Calculated properties

When cubic Co3 Si1 (No. 225) (in the Ru3Si lattice) is calculated with LDA, the net magnetization is 1.07 μB per atom.

When tetragonal Al1 La12 Sn3 (No. 123) is calculated with r2SCAN, the cell volume per atom is 31.9 Å³/atom.

When triclinic C6H4F8N2O6 (No. 2) (-1.5% axial strain along [100] at fixed cross-section) is calculated with rVV10, the computed min. direct gap is 4.317 eV.

We ran HSE06 on tetragonal Mo3 Nb2 Ta1 (No. 139) (I4/mmm chemical order, 56% hetero-pairs) (remark: doubtful: it includes the strain energy of another functional's geometry) and found that its heat of formation is -0.16 eV per atom.

When trigonal Mo4 S2 Se5 Te1 (No. 156) is calculated with PBE0@PBE, the computed bandgap energy is 1.31 eV.

We ran mBEEF on trigonal C4 Cr3 Ti3 (No. 156) (remark: doubtful: it includes the strain energy of another functional's geometry) and found that its heat of formation is -0.16 eV per atom.

We ran r2SCAN on monoclinic F1 O4 P1 W1 (No. 15) (+1% biaxial strain parallel to (001)) and found that its D(E) averaged from about 0.4 eV below to about 0.4 eV above EF is 0.683 states/eV per atom, its strain energy Es is 0.783 meV/atom and its mean in-plane stress σ∥ (positive = tensile) is 1.280 GPa.

We ran LDA on orthorhombic Co2 In1 Ni2 U1 (No. 20) (remark: doubtful: it includes the strain energy of another functional's geometry) and found that its energy relative to the ordered Imm2 structure is -5.073 meV/atom.